DFT results

Q: What does HISS give for B2 C2 Mg1 in Pnnm?
A: The computed band-gap energy is 2.74 eV.